r2SCAN predicts that substitutional lead on the carbon site in 3C-SiC (q = +3, spin state 2S = 3) has an off-center displacement of Pb of 0.00 Å.